Task: estimate the RPBE at r2SCAN's lattice result for the N_O-N_O associate in A-type lanthanum(III) oxide (q = +3, on a 4-fold coordinated O site, C2h).
Answer: N–N bond length at the defect 1.188 angstrom